We ran one-shot HSE06 on r²SCAN+rVV10 orbitals and geometries on a freestanding HfO₂ membrane with (101) faces and 5 cation layers, derived from the tetragonal P42/nmc polymorph (Miller indices refer to a 3.6 × 3.6 × 5.2 Å cell, 4 O per 45 Å² cell on each surface replaced by 2 F each) (remark: not checked against measurements; it may have no barrier to the lower form; only metastable; the k-mesh can miss a band edge) and found that its ionisation energy (mean of both faces) is 10.51 eV, its average electron affinity (EA) of the top and bottom surfaces is 3.95 eV and its theoretical E_gap (counting any surface states) is 6.55 eV. When COH adsorbed on Si-terminated tetragonal MoSi2(112) is calculated with rev-vdW-DF2, the closest C(ads)–Si(surf) contact is 1.85 angstrom, the closest C(ads)–Mo(surf) contact is 2.37 angstrom, the internal C-O bond length of the adsorbate is 1.38 angstrom and the internal O-H bond length of the adsorbate is 0.98 angstrom. We ran PBEsol + Landauer transport on the interface between two B20 CoSi(001) slabs with 7.8 interfacial C atoms per nm² (stacking from bottom to top, close-packed rows parallel) (remark: the same calculation in r2SCAN missed its lab check on sharp joins of pure metals; an idealized interface; sensitive to the cell, as the crystal has few channels; its magnetic state is unsure; a lower structure may exist) and found that its Sharvin-corrected specific resistance is 42.3 fΩ m², its average probability of electron reflection is 76.0 % and its Landauer conductance per unit area is 0.01798 ×10¹⁵ S/m². When C on Si's site in α-quartz SiO2 (P3221) (charge -1, spin 1/2, about C1 symmetry, nucleus: O with 1 C at 1.36 Å and 1 Si at 1.63 Å, 1.36 Å from the atom with the most spin, the higher in isotropic coupling's size of 2 such) is calculated with HSE (remark: this charge is never the stable one), the ¹⁷O HFC principal value A_ii (lowest in magnitude) is 10.1 MHz, the ¹⁷O A-tensor eigenvalue of intermediate magnitude is 11.0 MHz, the oxygen-17 hyperfine interaction tensor eigenvalue farthest from zero is -39.9 MHz and the A_iso^core(¹⁷O) is 12.1 MHz.